Simulation summary

InSbSe (space group Pnma) by r2SCAN+rVV10 -> density 5.92 g/cm³, energy above competing phases -20 meV/atom, cohesive energy 3.17 eV/atom